First-principles data

crystal & system & functional & remark & shift in adsorption energy vs. the clean surface (positive if weaker) [eV] \\
\hline
OH adsorbed on Ir(111) precovered with 2.5 Me-amd per nm² & 1.61 nm² cell, Me-amd: N,N'-dimethylacetamidinate & optB88-vdW//rev-vdW-DF2 & the same calculation in rev-vdW-DF2 missed its lab check on clean surfaces; the clean surface's cell may differ in width & -0.08 \\